r2SCAN+rVV10 run on α-cristobalite SiO2(101) with a single-silanol density of 4.9 nm⁻², gain peak (mostly the wag of CH2 bonded to C and O) in the infrared difference spectrum (after less before, reacting groups only, field normal to the surface, 20 cm-1 line width) of the step O-H* + Hf(OEt)4 → O-Hf(OEt)3* + EtOH, 1.6 nm² cell (remark: such values missed their lab check in r2SCAN+rVV10; the product may have lower forms) finished: harmonic wavenumber = 1394 cm^-1